Simulation summary

amorphous Ge32Se63S5 by r2SCAN meta-GGA (remark: a learned potential made the glass) => static dielectric constant 7.982
amorphous Zr95Al5 oxynitride with 18% N by r2SCAN meta-GGA (remark: a learned potential made the glass) => static dielectric constant 26.893